Compound  Symmetry  System  Method  Remark  Result
orthorhombic ordered Hf0.5Zr0.5O2  Cmmm, No. 65  W_i  r²SCAN with HSE06 band edges  a lower state may be missing; spin-orbit coupling matters here, and is left out; less sure for a partly filled d or f shell; an unsure finite-size correction; the host's gap may be too narrow  (4+/3+) level relative to the valence band maximum 2.80 eV; (4+/3+) level's depth below the conduction band minimum 2.50 eV
Ag substitutional at the W site of freestanding single-layer 2H-WS2  -  -  rev-vdW-DF2  such values missed their lab check  (−/2−) level relative to the valence band maximum 2.36 eV; (−/2−) level's depth below the conduction band minimum -0.49 eV; Fermi-level position of the -1/-2 charge-state transition, with the vacuum level as zero -3.57 eV
zinc-blende Ge0.5Si0.5  -  Cu_i  DD-RSH-CAM  a lower state may be missing; a less sure level; may be too deep; less sure for a partly filled d or f shell; this method missed its lab check  (+/0) level relative to the valence band maximum 0.88 eV; (+/0) level's depth below the conduction band minimum 0.12 eV
Au on Pt's site beside a vacancy of Se in free-standing monolayer 1T-PtSe2  -  -  r²SCAN+rVV10  an unsure charge correction; such values missed their lab check  (2+/+) level relative to the valence band maximum -0.79 eV; (2+/+) level's depth below the conduction band minimum 2.36 eV; Fermi-level position of the +2/+1 charge-state transition, with the vacuum level as zero -6.74 eV
O interstitial in amorphous Ga-Zn-O (Ga:Zn = 5:1)  -  at a site where it rests at charge 0 as a peroxide ion, with O bonded to Ga at 1.93 Å, Ga at 1.95 Å, and O bonded to Ga at 2.02 Å, Ga at 2.04 Å  r²SCAN  a learned potential made the glass; not checked against measurements, and a related check on crystals missed; one site in one model; includes a lasting rearrangement of the glass  (0/2−) level relative to the valence band maximum 0.65 eV
paratellurite (TeO2)  -  Cl_O  HSE06  the host's gap may be too narrow; this method missed its lab check  (+/−) level relative to the valence band maximum 2.97 eV; (+/−) level's depth below the conduction band minimum 1.23 eV
free-standing TiS3 monolayer with S at the Ti site  -  -  r²SCAN+rVV10  the carrier is lower when delocalised; such values missed their lab check  (+/0) level relative to the valence band maximum -0.31 eV; (+/0) level's depth below the conduction band minimum 0.83 eV; Fermi-level position of the +1/0 charge-state transition, with the vacuum level as zero -5.90 eV; (0/−) level relative to the valence band maximum 1.27 eV; (0/−) level's depth below the conduction band minimum -0.75 eV; Fermi-level position of the 0/-1 charge-state transition, with the vacuum level as zero -4.32 eV
2H-MoSe2  -  As_Mo  HSE06  not converged with the cell's size; a charge may not be stable; this method missed its lab check  (+/0) level relative to the valence band maximum 0.03 eV; (+/0) level's depth below the conduction band minimum 1.38 eV
bixbyite In2O3  Ia-3  Os on In's site, in its lowest form at each charge  HSE06  its two charges lie on unlike sites or axes; not checked against measurements  (3+/2+) level relative to the valence band maximum 0.60 eV
alpha-Al2O3  R-3c, No. 167  Ta_i  HSE06  a lower state may be missing; the guest may have taken a host atom's site; spin-orbit coupling matters here, and is left out; less sure for a partly filled d or f shell; the host's gap may be too narrow; this method missed its lab check  (4+/3+) level relative to the valence band maximum 4.29 eV; (4+/3+) level's depth below the conduction band minimum 3.82 eV
CuAu-I ordered InGaAs2  P-4m2  Nb on Ga's site, net spin 1 μB at charge +1 and 2 μB at charge 0  r²SCAN  this method missed its lab check  (+/0) level relative to the valence band maximum 0.29 eV; (+/0) level's depth below the conduction band minimum 0.01 eV
cubic C  Fd-3m, No. 227  Sc_C, in its lowest form at each charge  HSE06  -  (0/−) level relative to the valence band maximum 2.05 eV; pressure coefficient of the (0/-1) charge transition level with respect to the valence band edge 5 meV/GPa; rate of change with pressure of E_C − E_T for the (0/-1) level 0 meV/GPa